First-principles data

At the DFT-PBEsol level, Mg2TiO4 (Imma) (-2.4% biaxial strain in the (010) plane, other dimensions held) shows a mean in-plane stress, positive in tension of -9.036 GPa.
According to DFT-PBEsol, BiO₂ (C2/c, monoclinic) (-3% biaxial strain in the (100) plane) has a mean in-plane stress, positive in tension of -5.391 GPa.
According to DFT-PBEsol, Ba₃IrO₆ (C2/m, monoclinic) (-2.4% biaxial strain in the (010) plane) has a mean in-plane stress, positive in tension of -4.196 GPa.
According to DFT-PBEsol, zircon-type ScVO4 (I41/amd) (+3% biaxial strain in the (110) plane, other dimensions held) has a mean in-plane stress, positive in tension of 9.582 GPa.
At the DFT-r2SCAN level, Sc₆WO₁₂ (R-3, rhombohedral) (+2.4% biaxial strain in the (0001) plane, other dimensions held) shows a mean in-plane stress, positive in tension of 8.646 GPa.
At the DFT-PBEsol level, CoPSe (P21/c) (+2.4% biaxial strain in the (100) plane) shows a mean in-plane stress, positive in tension of 8.147 GPa.
According to DFT-PBEsol, CuGaTeS (Cc, monoclinic) (+2% biaxial strain in the (001) plane, other dimensions held) has a mean in-plane stress, positive in tension of 2.711 GPa.
According to DFT-PBEsol, CoPt₇ (Fm-3m, cubic) (+2% biaxial strain in the (001) plane, other dimensions held) has a mean in-plane stress, positive in tension of 10.67 GPa.
At the DFT (LDA) level, VMnIrRh (Pmmm) (+3% biaxial strain in the (001) plane) shows a mean in-plane stress, positive in tension of 11.64 GPa.
At the SevenNet-0 (machine-learned potential) level, CuC₂N₃ (Pnma, orthorhombic) (+2% biaxial strain in the (001) plane, other dimensions held) (remark: doubtful: it relaxed to a cell whose proportions differ from the given one's by over 8%) shows a mean in-plane stress, positive in tension of 0.724 GPa.
At the DFT-PBEsol level, ordered Sn₃Te₀.₅Se₀.₅ (Pmm2, orthorhombic) (-0.8% biaxial strain in the (010) plane) shows a mean in-plane stress, positive in tension of -1.117 GPa.
At the DFT-PBEsol level, NiCuAl2 (P4/mmm) (-1% biaxial strain in the (001) plane) (remark: doubtful) shows a mean in-plane stress, positive in tension of -1.649 GPa.